First-principles data

gaseous [InH3]2, name: indium trihydride dimer by ωB97M-V//ωB97X-D3(BJ) → H 1s share of the orbital emptied by vertical ionization 69 %, In 5p share of the orbital emptied by vertical ionization 26 %, root-mean-square radius of the orbital emptied by vertical ionization 2.6 Å